DFT results

At the r²SCAN level, H_i in amorphous InGaZnO4 generated with a cooling rate of 3 K/ps (q = +1, hydroxyl site: O coordinated by Zn (2.10 Å), In (2.17 Å), In (2.65 Å), next O 2.02 Å away from H) (remark: a learned potential made the glass; this method's wavenumbers just missed their lab check) shows a harmonic O-H stretch wavenumber of 3598 cm-1, a O-H bond length of 0.974 Å and a Bader charge of H of 0.59 e.